| formula | case | theory | remark | E_B(Zn 2p) − ⟨E_B(Zn 2p, defect-free film)⟩ [eV] |
|---|---|---|---|---|
| amorphous form of InGaZnO4 | Zn atom (neighbours O at 1.88, 1.98 and 2.06 Å; H at 1.71 Å; nearest metal Ga at 2.81 Å; 1.71 Å from the defect) at an O vacancy holding one H (charge +1; as H on metal; the missing O was bonded to 1 Ga and 2 Zn; nearest metals Zn at 1.9 Å, Zn at 2.1 Å, Ga at 2.1 Å, Zn at 2.8 Å and In at 3.3 Å) | r2SCAN ΔSCF | not checked against measurements; a learned potential made the glass; includes a lasting rearrangement of the glass; without the cell's charged background, about 0.2 eV higher per unit of positive charge | 0.39 |